Computed values

## CH3OH adsorbed on Mo(321) precovered with 7.2 Cl per nm², 1.11 nm² cell
rev-vdW-DF2 results
shortest bond from adsorbate O to surface Mo: 2.34 Å
longest C-H bond length within the adsorbate: 1.10 Å
C-O bond length within the adsorbate: 1.47 Å
O-H bond length within the adsorbate: 1.00 Å